DFT results

Formula; Symmetry; System; Method; Remark; Result
rocksalt vanadium carbide; Fm-3m; -; WC; doubtful: it includes the strain energy of another functional's geometry; structural energy difference relative to the Cmcm form -437.0 meV per atom
Sc3LaAs4; Cmmm; -; hybrid DFT (HSE06); -; theoretical bandgap energy 0.00 eV
MnSc6GeN; F-43m; -; PBEsol+SOC; -; "density of states N(E) averaged over approximately E_F ± 0.2 eV 0.979 states/eV per atom; largest single-site spin moment (m_max) 3.454 μ_B; magnitude of the largest atomic orbital magnetic moment 0.015 μ_B"
CoRh5; P-3m1; +1% (0001) biaxial strain, out-of-plane dimension fixed; MACE-MPA-0 (machine-learned potential); -; "E_strain 5.511 meV per atom; half-trace of the in-plane stress tensor (compression negative) 6.196 GPa"
Al7As3Bi4; R3m; -; DFT (r2SCAN); -; "density ρ 5.309 g/cm3; average nearest-neighbour interatomic distance 2.580 Å; cell length a 4.285 Å; c lattice constant 73.75 Å; ⟨d_NN⟩ (Bi site, 4-fold coordination) 2.692 Å"
Ni2Mn3Cr; Amm2; 8 GPa; DFT (r2SCAN); -; mean atomic volume 10.2 Å3/atom
Cr2MoNbC2; Pm; -; DFT (r2SCAN); -; formation energy per atom -0.13 eV per atom
GaPb2NaO4; I-42m; -; DFT (PBEsol); doubtful; static dielectric constant ε_0 18.2